Calculated properties

Crystal & Symmetry & Functional & Result \\
\hline
NbBO4 & I41/amd & r²SCAN & formation energy -2.80 eV/atom \\
BaBS3 & P1, triclinic & HSE & calculated band-gap energy 2.63 eV \\